| Formula | Case | Functional | Remark | Result |
|---|---|---|---|---|
| copper (111) after deposition of 9.1 Cl per nm² onto the bare surface | one impact of a neutral 25 eV Ar atom, impinging along the normal, aimed 0.1 Å from the highest Cu, with the line 1.83 Å from an Cl atom 1.6 Å over the top and 1.97 Å from an Cl atom 1.6 Å over the top, surface at 0 K | r2SCAN molecular dynamics | not checked against measurements; one trajectory, not a mean | reflected Ar kinetic energy 0.86 eV; kinetic energy of reflected argon normalised to its impact energy (E/E$_0$) 3.5 % |
| restructured a-Si$_3$N$_4$ with NH$_2$ and NH | one impact of a neutral 50 eV Ar atom, incidence at 75° to the normal, projectile path 0.93 Å from H 0.8 Å under the surface top and 1.55 Å from N 1.4 Å under the surface top, 0 K slab | r2SCAN molecular dynamics | not checked against measurements; one trajectory, not a mean; a learned potential made the glass | reflected Ar kinetic energy 41.56 eV; kinetic energy of reflected argon normalised to its impact energy (E/E$_0$) 83.1 %; angle between the outgoing direction of the reflected Ar and the surface normal 80 °; deflection angle of the reflected Ar from its incoming direction 25 ° |